DFT results

Task: estimate the DFT-PBEsol result for a neutral Ti vacancy in TiCoAl4 (space group Amm2) (36-atom cell).
Answer: electronic density of states near the Fermi level (within about 0.4 eV) 0.535 states/eV per atom

Q: What does DFT-r2SCAN give for palladium at the titanium position in A15 IrTi₃ (1 out of 24)?
A: The electronic density of states near the Fermi level (within about 0.4 eV) is 1.151 states/eV per atom.

Q: What does DFT (LDA) give for a neutral vacant nitrogen site (next to 1 Al) in AlInNSb (space group P3m1, trigonal) (calculated in a cell of 32 atoms)?
A: The electronic density of states near the Fermi level (within about 0.4 eV) is 0.222 states/eV per atom.

Q: What does DFT-PBEsol give for the neutral copper self-interstitial in A-site-ordered spinel Cr₄CuGaS₈ (calculated in a cell of 28 atoms) (remark: not the ground state)?
A: The electronic density of states near the Fermi level (within about 0.4 eV) is 0.220 states/eV per atom, the spin polarization ratio near the Fermi energy is -37.35 %, the net spin magnetization integrated over the cell is 23 μ_B and the maximum spin magnetic moment on a single atom is 2.628 μ_B.

Q: What does r²SCAN+rVV10 give for Ga substituting for Mo in MoVSe2Te2 (space group P3m1) (1 in 4) (remark: doubtful)?
A: The electronic density of states near the Fermi level (within about 0.4 eV) is 0.355 states/eV per atom, the spin polarization ratio near the Fermi energy is 20.72 %, the net spin magnetization integrated over the cell is 4.967 μ_B and the maximum spin magnetic moment on a single atom is 1.218 μ_B.

Q: What does DFT-r2SCAN give for B₄Rh₃Sc (space group P6₃/m, hexagonal)?
A: The electronic density of states near the Fermi level (within about 0.4 eV) is 0.173 states/eV per atom.

Q: What does DFT-PBEsol give for a substitutional bismuth dopant (site 1 of 2) in 4H-Ag (space group P6₃/mmc, hexagonal) (1 out of 48)?
A: The electronic density of states near the Fermi level (within about 0.4 eV) is 0.270 states/eV per atom.

Q: What does DFT-PBEsol give for GaNNbTa₂ (space group Cmc2₁, orthorhombic)?
A: The electronic density of states near the Fermi level (within about 0.4 eV) is 0.436 states/eV per atom, the arithmetic mean of the Voigt and Reuss shear moduli is 105.8 GPa, the modulus of elasticity (Hill average) is 276.1 GPa, the ω_max(Γ) of the simulation cell is 621.6 1/cm, the excess enthalpy over a mechanical mixture of Cmcm Ta₃GaN and Cmcm Nb₃GaN is -4.932 meV/atom and the Voigt-Reuss-Hill Poisson ratio ν_VRH is 0.304.

Task: estimate the DFT-r2SCAN result for aluminum at the cobalt position in CoV (space group Pm-3m, cubic) (1 out of 16).
Answer: electronic density of states near the Fermi level (within about 0.4 eV) 0.694 states/eV per atom, spin polarization ratio near the Fermi energy 67.53 %, net spin magnetization integrated over the cell 31.18 μ_B and maximum spin magnetic moment on a single atom 1.570 μ_B

Task: estimate the DFT-HSE06 result for a neutral vacant platinum site in PtSi₂Zr (space group P2₁/m, monoclinic) (calculated in a cell of 32 atoms).
Answer: electronic density of states near the Fermi level (within about 0.4 eV) 0.224 states/eV per atom

Task: estimate the MGGAC result for Au₅Ba₄Ge₃ (space group Cm, monoclinic).
Answer: electronic density of states near the Fermi level (within about 0.4 eV) 0.335 states/eV per atom

Task: estimate the DFT-PBEsol result for boron at the carbon position (next to 5 Ti and 1 Zr) in CNTiZr (space group P4mm, tetragonal) (1 out of 8).
Answer: electronic density of states near the Fermi level (within about 0.4 eV) 0.259 states/eV per atom